Calculations on the gold interstitial in ZnTe with r²SCAN+rVV10 (remark: this charge state isn't settled) yield a net atomic charge of Au from Bader analysis, defect charge state +1 of -0.30 e and a net atomic charge of Au from Bader analysis, defect charge state -1 of -0.71 e.